{"compound": "Ba2SrTi3O9", "space_group": "Amm2", "system": "neutral Ti vacancy (site 1 of 3), 30-atom cell, from the pure elements", "method": "PET-OMat-S (machine-learned potential)", "formation energy [eV]": 13.9}